[r²SCAN] tetragonal Ca4Tl3Sn [P4/mmm]: heat of formation = -0.56 eV atom⁻¹
[r²SCAN] tetragonal Mg2ZrRh4Ga [P4/mmm]: average partial charge on magnesium by Bader partitioning = 1.59 e, average partial charge on zirconium by Bader partitioning = 1.65 e, average partial charge on rhodium by Bader partitioning = -1.31 e, average partial charge on gallium by Bader partitioning = 0.41 e
[r²SCAN] Cs3AgHg2F9 [P-3m1]: avg. Bader vol. (Cs) = 32.6 Å^3, avg. Bader vol. (Ag) = 14.9 Å^3, avg. Bader vol. (Hg) = 17.3 Å^3, avg. Bader vol. (F) = 14.7 Å^3
[r²SCAN] Mg3Pd2Zn3 [Cmcm]: bare plasma frequency ω_pl = 6.27 eV, RMS Fermi velocity = 8.46 ×10⁵ m/s, resistivity–mean free path product (ρλ) = 11.5 ×10⁻¹⁶ Ω m², minimum plasma frequency = 5.56 eV, largest principal plasma frequency = 7.29 eV, resistivity × MFP along the best axis = 10.2 ×10⁻¹⁶ Ω m²
[r2SCAN+rVV10] monoclinic La4BiAs2P [P2/m]: bare plasma frequency ω_pl = 0.61 eV, RMS Fermi velocity = 3.16 ×10⁵ m/s, resistivity–mean free path product (ρλ) = 452 ×10⁻¹⁶ Ω m², minimum plasma frequency = 0.57 eV, largest principal plasma frequency = 0.67 eV, resistivity × MFP along the best axis = 403 ×10⁻¹⁶ Ω m²
[r²SCAN] tetragonal LaBi2O4Br [P4/mmm]: average partial charge on lanthanum by Bader partitioning = 2.19 e, average partial charge on bismuth by Bader partitioning = 1.87 e, average partial charge on oxygen by Bader partitioning = -1.30 e, average partial charge on bromine by Bader partitioning = -0.72 e
[r²SCAN] Sc3Hf3FeAs2 [P-62m]: arsenic 4s occupation number per atom = 1.6, centre of gravity of the occupied As 4s states with respect to the Fermi energy = -11.57 eV, arsenic 4p occupation number per atom = 4.0, centre of gravity of the occupied As 4p states with respect to the Fermi energy = -3.61 eV
[r²SCAN] hexagonal Ag2SnV3S6 [P-62m]: Fermi-level density of states = 0.57 per eV per atom
[r2SCAN+rVV10] monoclinic PtN2Se2 [C2/m]: stiffness coefficient c44 = 4.5 GPa, stiffness coefficient c55 = 4.2 GPa, stiffness coefficient c66 = 32.3 GPa, stiffness coefficient c15 = -1.3 GPa, stiffness coefficient c25 = 1.1 GPa, stiffness coefficient c35 = -0.9 GPa
[HSE] rhombohedral TlDySe2 [R-3m] (remark: 4f levels left out): calculated band gap = 1.70 eV
[HSE] YAg2SbSe4 [P2/m]: calculated band gap = 0.40 eV
[r²SCAN] HfCu2Zn3 [P6/mmm]: calculated band gap = 0.00 eV
[r²SCAN] hexagonal NbAuAl [P63/mmc]: volume = 16.7 Å^3/atom
[r²SCAN] Cd2GeP4 [Pnma]: heat of formation = -0.15 eV atom⁻¹
[r²SCAN] orthorhombic MnIr3Al4 [Pmmm], 193Ir Mössbauer spectrum: average isomer shift relative to Ir metal = -0.29 mm/s
[r2SCAN+U] Rb2CuHgF6 [I4/mmm]: magnitude of m_s(Cu) with SOC = 0.78 μ_B
[r²SCAN] HfTiSbP [P63mc] (remark: metallic, and in good metals electrons carry most of the heat): K/μ = 1.60, v_l = 5.27 km s⁻¹, transverse sound velocity = 3.08 km s⁻¹, mean acoustic wave velocity = 3.41 km s⁻¹, Debye temperature T_D = 379 K, κ_ph,min = 0.88 W m-1 K-1
[r²SCAN] Ti4NiAu [P4/mmm]: 3d-projected local density of states at the Fermi level per eV per titanium atom = 0.61, 3d-projected local density of states at the Fermi level per eV per nickel atom = 0.41, 5d-projected local density of states at the Fermi level per eV per gold atom = 0.089
[r2SCAN+rVV10] orthorhombic Ba3Pt2Bi3 [Cmcm]: R at λ = 450 nm = 41 %, R at λ = 550 nm = 40 %, R at λ = 633 nm = 35 %, R at λ = 650 nm = 35 %
[r2SCAN+rVV10] monoclinic Cs3Pr2YSe6 [C2/m] (remark: 4f levels left out): E above hull = 5 meV/atom, density = 5.09 g/cm^3
[r2SCAN+rVV10] orthorhombic K2LiZnBr5 [Cmc21]: volume = 28.4 Å^3/atom
[r2SCAN+rVV10] triclinic C5H14AsF3O2P2 [P-1]: electron effective mass = 2.40 m_0
[r2SCAN+rVV10] Cd(IO3)2 [P212121]: stiffness coefficient c44 = 23.9 GPa, stiffness coefficient c55 = 27.9 GPa, stiffness coefficient c66 = 28.8 GPa
[r²SCAN] rhombohedral Sc4Ru3Ag [R-3m]: ε″ (interband, 3 eV) = 11, ε″ (interband, 5 eV) = 12
[r²SCAN] orthorhombic Ca6Si5N2 [Pmmn]: absorption cross section per unit volume of a small sphere in water from 400 to 700 nm = 9.7 μm²/μm³, absorption cross section per unit volume of a small sphere in water from 700 to 1350 nm = 4.8 μm²/μm³
[r²SCAN] Cr2RhN [R3m]: volume = 11.1 Å^3/atom
[r2SCAN+rVV10 shifted to the HSE06 gap] triclinic C19H17ClO2 [P-1]: direct absorption edge (α = 1 μm⁻¹) = 3.97 eV, calculated energy difference ΔE (absorption onset minus band gap) = 0.06 eV, direct absorption edge (α = 10 μm⁻¹) = 4.01 eV, coefficient of direct absorption for 589 nm light = 0.00 per μm, ideal solar cell efficiency η (thickness L = 0.5 μm, direct absorption) = 0.0 %
[r2SCAN+rVV10] rhombohedral BiAlSe2 [R-3m]: centre of gravity of the occupied Se 4p states with respect to the Fermi energy = -3.16 eV
[r2SCAN+rVV10] rhombohedral LiTl2AsBr6 [R-3]: Br quadrupolar coupling constant C_Q (absolute value) = 216 MHz, highest-frequency Br NQR line = 108 MHz
[HSE] monoclinic InCrO4Cl [C2/m]: calculated E_g (direct) = 3.73 eV, calculated band gap in the presence of spin-orbit coupling = 3.61 eV
[r2SCAN+rVV10] Sr2GaSnN [P21/m]: average partial charge on strontium by Bader partitioning = 1.42 e, average partial charge on gallium by Bader partitioning = 0.15 e, average partial charge on tin by Bader partitioning = -1.21 e, average partial charge on nitrogen by Bader partitioning = -1.79 e
[r²SCAN] Sc6NiSe2 [P-62m]: ε″ (interband, 3 eV) = 11, ε″ (interband, 5 eV) = 7.2